First-principles data

[PBEsol] 6-atom Ni cluster on hydroxylated monoclinic HfO2(-111), with 2.3 terminal OH and 2.3 bridging OH per nm², unreacted on the surface (remark: the same calculation in r2SCAN+rVV10 missed its lab check): relative energy of the upright or heaped isomer with respect to the flat-lying isomer = -0.89 eV